compound; symmetry; method; calculated minimum direct band gap [eV]
strontium cadmium oxide SrCd2O3; P-3m1; DD-r2SCANH; 2.705
magnesium cadmium zinc sulfide MgCdZn3S5; R3m; DD-RSH-CAM; 3.520